First-principles data

Rh-Cu-Al compound RhCu₂Al₄ (Cmmm, orthorhombic) by DFT (LDA) => average DOS within approximately ±0.4 eV of the Fermi level 0.229 states/eV per atom
calcium silver phosphide CaAg₄P₂ (Cmmm, orthorhombic) by hybrid DFT (HSE06) => average DOS within approximately ±0.4 eV of the Fermi level 0.201 states/eV per atom, G_H 28.45 GPa, Hill-averaged Young's modulus 76.40 GPa, Poisson's ratio (Hill) 0.343
P1 Pd4 Sb3 Sr2 (P4̄m2, tetragonal), P-site As, substituted fraction x = 1/4 by hybrid DFT (HSE06) => average DOS within approximately ±0.4 eV of the Fermi level 0.393 states/eV per atom
tantalum niobium vanadium carbide Ta₃Nb₂VC₆ (C2/m, monoclinic), neutral missing C atom (site 2 of 2), 36 atoms per supercell by rev-vdW-DF2 => average DOS within approximately ±0.4 eV of the Fermi level 0.403 states/eV per atom
Ta-Mo compound TaMo₂ (P4/mmm, tetragonal) by MS-B86bl => average DOS within approximately ±0.4 eV of the Fermi level 0.515 states/eV per atom
Ti3S4Se2 (P3m1), neutral S vacancy (site 4 of 4), 36-atom cell by rVV10 => average DOS within approximately ±0.4 eV of the Fermi level 0.506 states/eV per atom
Ag-Cu-Al compound Ag₆Cu₅Al (Amm2, orthorhombic) by DFT (LDA) => average DOS within approximately ±0.4 eV of the Fermi level 0.312 states/eV per atom
D019 MoCo3 (P63/mmc), W substituting for Co, 1 in 18 by BEEF-vdW => average DOS within approximately ±0.4 eV of the Fermi level 1.011 states/eV per atom, spin polarization P close to the Fermi level -4.43 %, M_tot per cell 6.504 Bohr magnetons, max. atomic spin moment m_s 0.670 Bohr magnetons